DFT results

Q: What does OFR2 give for nickel substituting for germanium in D03 Fe3Ge (1 out of 8) (remark: doubtful: it includes the strain energy of another functional's geometry)?
A: The ΔE_sub is 0.84 eV.

Task: estimate the HSE06 result for gold substituting for magnesium in MgYCu (Pbcm, no. 57) (1 out of 8).
Answer: ΔE_sub -1.23 eV

Q: What does MACE-MPA-0 (machine-learned potential) give for silver substituting for copper in Cu2CdSnSe2Te2 (Fmm2, no. 42) (1 out of 8)?
A: The ΔE_sub is 0.05 eV.

Q: What does MACE-MPA-0 (machine-learned potential) give for hydrogen substituting for oxygen in BaCu2O2 (I41/amd, no. 141) (1 out of 12)?
A: The ΔE_sub is 3.06 eV.

Task: estimate the BEEF-vdW result for germanium substituting for indium in MgLaZn2In (I-4m2, no. 119) (1 out of 5).
Answer: ΔE_sub -0.18 eV

Q: What does PET-OMAD-S (machine-learned potential) give for gallium substituting for silicon (next to 5 Si, 1 V and 4 W) in VWSi4 (P4/mmm, no. 123) (1 out of 16)?
A: The ΔE_sub is 0.90 eV.

Q: What does PBEsol give for boron substituting for carbon (next to 3 Cr and 3 Hf) in Hf3CrAl2C2 (P3m1, no. 156) (1 out of 8)?
A: The ΔE_sub is 0.47 eV.

Task: estimate the r2SCAN result for nitrogen substituting for oxygen (site 1 of 5) in Sr4Ti4O11 (Pmm2, no. 25) (1 out of 22).
Answer: ΔE_sub 3.21 eV

Task: estimate the HSE06 result for gold substituting for palladium (4-fold site) in Ca2MgPd3As4 (P-4m2, no. 115) (1 out of 12).
Answer: ΔE_sub 0.65 eV

Task: estimate the LDA result for sulfur substituting for selenium (site 1 of 8) in a sheet of Hf3Ti2Se8Te2 (1 out of 16) (remark: doubtful: it includes the strain energy of another functional's geometry).
Answer: ΔE_sub -0.60 eV

Q: What does HSE06 give for Hg substituting for Tl (site 1 of 2) in RbTlBr3 (R-3) (1 in 6) (remark: doubtful: it includes the strain energy of another functional's geometry)?
A: The ΔE_sub is 1.19 eV.

Task: estimate the HSE06 result for lithium substituting for magnesium in MgZrRuRh (P4mm, no. 99) (1 out of 8).
Answer: ΔE_sub 1.19 eV